DFT results

Task: estimate the HSEsol result for the point defect Zn_Si in α-quartz silicon(IV) oxide (space group P3_221, #154) (energetically preferred configuration in each charge state) (remark: depends on the cell's size; not checked against measurements).
Answer: relaxation volume ΔV_rel of the 0 charge state 24.7 Å³, dE_f/dε for biaxial strain in the (001) plane, tension positive, q = 0 -135 meV/%, strain derivative of the defect formation energy for uniaxial stress along [100] (tensile strain positive), charge state 0, minimum over defect orientations -115 meV/% and strain sensitivity of the defect formation energy under [100] uniaxial tensile stress, signed maximum over orientations (q = 0) 4 meV/%